## (Be, Si)-codoped AlN in the rocksalt structure (16.7% and 16.7% of cation sites, respectively), stress-free, Al32Be8Si8N48 SQS supercell, one configuration
r²SCAN results
remark: the same calculation in HSE06 missed its lab check
calculated bandgap (counting any defect levels): 4.62 eV

## Si–N bond cleavage by aqueous HF2⁻ in the silicon nitride cluster model SiF3-NHSiH3, with 4 extra explicit water molecules and 1 M etchant, via an associative route other than the lowest route identified
ωB97M-V/SMD//B3LYP-D4 results
remark: this method missed its lab check; ωB97M-V's Si-N barriers are far below those from measured etch rates
Gibbs energy of activation at 25 °C taken as the largest increase from the reactants or any preceding minimum: 32.2 kJ mol⁻¹

## zinc-blende gallium(III) arsenide, substitutional iridium impurity at the gallium site (Ir_{Ga}), charge +1, spin 1/2, about C3v symmetry, nucleus: As with 4 Ga at 2.45 to 2.46 Å, 6.22 Å from the atom with the most spin, mean of 3 alike
r2SCAN on HSE06 geometries results
remark: sensitive to the k-mesh; rough, as it's sensitive to the k-mesh
quadrupole coupling constant e²qQ/h of ⁷⁵As: 11.2 MHz

## amorphous In-Ga-Zn-O (In:Ga:Zn = 2:2:1), O atom (bonded to 2 In and 1 Ga; 3.92 Å from the defect) at interstitial H (charge -1; as a hydroxyl; nearest metals In at 2.6 Å, Ga at 2.7 Å, In at 2.8 Å, Ga at 2.8 Å and In at 2.8 Å)
HSE06 on r2SCAN geometries results
remark: such values missed their lab check; a learned potential made the glass; metals trap two of the electrons, and in HSE06 such forms are almost never as stable as charge +1; includes a lasting rearrangement of the glass
¹⁷O C_Q: 5.42 MHz

## amorphous Ga-Zn oxide (Ga:Zn = 1:2), O atom (bonded to 1 Ga and 3 Zn; 3.44 Å from the defect) at interstitial H (charge -1; as a hydroxyl; nearest metals Zn at 2.4 Å, Zn at 2.4 Å, Ga at 2.5 Å, Zn at 2.9 Å and Zn at 3.1 Å)
LAK on r2SCAN geometries results
remark: such values missed their lab check; a learned potential made the glass; metals trap two of the electrons, and in HSE06 such forms are almost never as stable as charge +1; includes a lasting rearrangement of the glass; the sign means little, as η is near 1
¹⁷O C_Q: -2.49 MHz

## diamond-cubic Ge [Fd-3m], Ga on Ge's site next to S on Ge's site, at the measured lattice, charge 0, spin 1/2, about C3v symmetry, nucleus: Ge with 4 Ge at 2.45 Å, 7.94 Å from the atom with the most spin, mean of 6 alike
r2SCAN on HSE06 geometries results
remark: the cell is far too small for this state; sensitive to the k-mesh; the isotropic part lacks core polarization
isotropic ⁷³Ge hyperfine constant: -12.9 MHz
⁷³Ge axial hyperfine parameter b (defined by A∥ = a + 2b): -0.28 MHz

## Co replacing Ni at the (011) twin boundary in NiSi with the MnP structure, solute concentration at the boundary of 1 atom/0.66 nm²
GGA-PBEsol results
remark: not checked against measurements
change in Griffith work of interfacial separation per solute atom (Rice-Wang, negative if embrittling), solute at the energetically preferred site on either fracture surface: 0.20 eV

## solid Tb(C5H4SiMe3)3 (C5H4SiMe3 has SMILES C[Si](C)(C)c1cc[cH-]c1), molecular crystal, space group Pbca, 8 formula units per primitive cell
rev-vdW-DF2 results
remark: this method missed its lab check on differences between like compounds; this functional's sublimation energies depend on the pseudopotentials
static sublimation energy without vibrational contributions: 156.6 kJ mol⁻¹
enthalpy of sublimation at 298 K, estimated as the static sublimation energy minus 2RT: 151.6 kJ mol⁻¹
cohesive energy of the crystal relative to unrelaxed molecules: 165.3 kJ mol⁻¹
monomer relaxation energy E(optimized) − E(crystal geometry): -8.7 kJ mol⁻¹

## amorphous In-Zn oxide (In:Zn = 2:1), O atom (bonded to 3 In; 2.87 Å from the defect) at an O vacancy (charge +2; the missing O was bonded to 4 In and 1 Zn; nearest metals In at 2.3 Å, In at 2.3 Å, Zn at 2.4 Å, In at 2.4 Å and In at 2.5 Å)
r²SCAN results
remark: such values missed their lab check; a learned potential made the glass; the sign means little, as η is near 1
¹⁷O C_Q: 6.01 MHz
quadrupole asymmetry parameter η: 0.91

## alpha-cristobalite SiO2 (101) surface, single silanol coverage 4.9 /nm², reaction O-Sb(OEt)2* + H2O → O-Sb(OH)(OEt)* + EtOH (co-reactant's ligand exchange; following O-H* + Sb(OEt)3 → O-Sb(OEt)2* + EtOH; the grafted Sb is bonded to one O of the surface), 1.63 nm² slab cell
ωB97M-V//r2SCAN+rVV10 results
remark: not checked against measurements
adsorption energy before reaction, E(adsorbed) − E(separated): -0.72 eV
reaction energy from separated reactants to separated products: 0.28 eV
overall reaction energy at the best site found, separated reactants to separated products: 0.15 eV
pre-desorption reaction energy, from separated reactants to adsorbed products: 0.16 eV
product desorption energy: 0.12 eV

## splitting of adsorbed dimethyl(cyclopentadienyl)aluminium into methyl(cyclopentadienyl)aluminium and CH3, all adsorbed, on the mixed Al/Ru termination of RuAl(110)
RPBE//rev-vdW-DF2 results
remark: this method puts whole depositions too far uphill; an adsorbate's ring lies on the surface, and has nearly left its metal
reaction energy with each species adsorbed separately: -0.14 eV

## orthorhombic antimony triselenide, interstitial silicon atom (Si_{i})
r2SCAN+rVV10 with HSE06 band edges results
remark: a further charge may be stable; a lower state may be missing
maximum stable charge state, q_max: 4 e
lowest stable defect charge state: 0.00 e

## short-circuited ZrB2(0001)/Pca2_1-ZrO2(001)/ZrB2(0001) heterostructure with each electrode terminated by its Zr plane, 8 cation layers, mismatch taken up by straining the AlB2-type ZrB2, abrupt interfaces, no domain walls, P = 0 taken at cubic fluorite
TASK on r2SCAN+rVV10 geometries results
remark: the same calculation in r2SCAN+rVV10 missed its lab check; includes any change in the interface's bonding
switching-induced shift of the electron injection barrier (P away from minus toward the electrode): 0.38 eV

## alpha-aluminum oxide, zinc-carbon pair (Zn_{Al}–C_{O}), +2 charge state, S = 1/2, symmetry close to C1
DD-PBE0 on HSE06 geometries results
total net spin on aluminum atoms: 0.07 electrons
total net spin on carbon atoms: 0.61 electrons
total net spin on oxygen atoms: 0.27 electrons
total net spin on zinc atoms: 0.05 electrons

## surface reaction RuOF4(ads) + Al(ads) → RuOF3(ads) + AlF(ads) on Ru(0001) bearing 13.8 preadsorbed Al per nm², simulation cell of 1.02 nm² in the surface plane
rev-vdW-DF2 results
remark: this method missed its lab check on clean surfaces' barriers; the barrier may be too high, as the path starts above the reactants' lowest state; the barrier may be too low, as DFT didn't follow the whole path; the clean surface was searched harder than the layer
change in transition-state energy from the clean surface, with both energies relative to the gas: -0.62 eV

## diamond cubic Si [Fd-3m], Sb on Si's site next to interstitial Si, net spin 0 μB at charge +1 and 1 μB at charge 0, in a metastable form at charge +1 and 0
DD-r2SCAN results
remark: from an extrapolated curve; such barriers missed their lab check, and real ones can be far lower
E_b,n (classical, CC diagram, q = +1 before capture): 0.20 eV